Calculated properties

Q: What does r²SCAN+rVV10 give for (0001)-oriented wurtzite Al0.67Sc0.33N between shorted (111)-oriented platinum electrodes (8-cation-plane film, zigzag-chain ordered alloy, fcc Pt electrodes strained in-plane to match the film, sharp interfaces, single domain, W monolayer in place of the interfacial Pt plane of the top electrode, P directed away from the top interface) (remark: not checked against measurements)?
A: The shift in the top-interface electron SBH from the unmodified interface's is -1.18 eV.